Within PBEsol, the band of the symmetric Si-O stretch of O bonded to C and Si (mixed with the skeletal bend at Si bonded to C and three O; one mode per cell) at the reacting site after the step O-H* + Si(nPr)(OMe)3 → O-Si(nPr)(OMe)2* + MeOH on OH-terminated α-cristobalite SiO2(101) with 4.9 single Si-OH groups per nm² (1.6 nm² supercell) (remark: the product may have lower forms) is found to have a mean length of the bonds involved in the stretch of 1.658 Å. Within rev-vdW-DF2, the band of the Hf-N stretch of N bonded to two C and Hf (mixed with the rock of CH3 bonded to N; 2 modes per cell) at the reacting site after the step Si-H* + HfCp(NMe2)3 → Si-Hf(C5H5)(NMe2)2* + HNMe2 on H–Si(100)(2×1) with one Si–H bond per dimer atom (1.2 nm² supercell) (remark: the product may have lower forms) is found to have a mean length of the bonds involved in the stretch of 2.027 Å.